First-principles data

When an O atom (bonded to 1 In, 1 Ga and 1 Zn; 3.17 Å from the defect) at an O vacancy (charge 0; the missing O was bonded to 1 In, 1 Ga and 1 Zn; nearest metals Zn at 1.6 Å, Ga at 1.9 Å, In at 1.9 Å, Ga at 2.6 Å and Ga at 3.0 Å) in a-InGaZnO4 is calculated with HSE06 on r2SCAN geometries (remark: such values missed their lab check; a learned potential made the glass), the electric quadrupole coupling constant C_Q of the O-17 nucleus is 5.36 MHz.